Computed values

1. C₂₄H₁₅F₆O₈AsS₈ in P-1: optB86b-vdW calculated band gap 0.15 eV
2. TaSe₅ in Cmcm, +1% isotropic strain within the (100) plane: DFT-LDA calculated band gap 0.00 eV
3. NbPt₆Sn in P4/mmm: r²SCAN cell volume per atom 16.0 Å³ per atom
4. brookite (TiO₂), shear strain of +1.8% between the [001] and [100] directions: rigid-ion Morse (force field) strain energy 1.266 meV/atom, τ 2.076 GPa
5. ZnInAsSe in R3m: r²SCAN cell volume per atom 25.8 Å³ per atom
6. CoAuAl in F-43m: optB88-vdW (remark: not the ground state) average DOS within approximately ±0.2 eV of the Fermi level 1.826 states/eV per atom, Fermi velocity averaged over the Fermi surface 1.711 10⁵ m/s, spin polarization near the Fermi level -74.60 %, largest on-site spin moment 1.473 Bohr magnetons
7. Cu₅Ge in R32, +0.75% [11-20] uniaxial strain: r²SCAN a 4.450 Å, cell length c 12.56 Å, mass per unit volume 8.979 g/cm³, average nearest-neighbour interatomic distance 2.559 Å, shortest Cu–neighbor distance in the first coordination shell 2.554 Å, maximum first-shell Cu–neighbour separation r_max 2.589 Å
8. C10H6Cl2N2S2 in P-1, at 3 GPa: DFT-LDA electron effective mass m* 0.81 m₀
9. NbNi₄Al in F-43m: HSE formation enthalpy -0.20 eV/atom
10. ordered InAs₀.₅P₀.₅ in Pmc2₁: PBE0@PBE calculated band gap 1.39 eV
11. ordered HgS₀.₂₅Te₀.₇₅ in P-43m, +0.75% isotropic strain within the (001) plane: GAM strain energy 0.266 meV/atom, average in-plane stress (tensile positive) 0.216 GPa
12. Pb₅HgSeTe₅ in P3m1: vdW-DF2 calculated band gap 0.82 eV
13. orthorhombic AgCNS, +3% isotropic strain within the (001) plane: HSE06+BSE BSE refractive index at 589 nm 2.136
14. ordered In₀.₇₅Ga₀.₂₅P₀.₂₅As₀.₇₅ in P3m1, under biaxial strain of +1.5% in the (0001) plane, other dimensions fixed: r²SCAN+D4 (remark: doubtful: the gap is so narrow that the bands may be crossed or inverted) calculated band gap 0.08 eV
15. La₄GeAsSe₂ in P2/m: vdW-DF-C09 (remark: doubtful: it includes the strain energy of another functional's geometry) formation enthalpy -1.70 eV/atom
16. La₂GeBr₂ in P-3m1, shear strain of +3.38% between the [1-100] and [11-20] directions: rev-vdW-DF2 (remark: doubtful: the gap is so narrow that the bands may be inverted) electron effective mass m* 0.25 m₀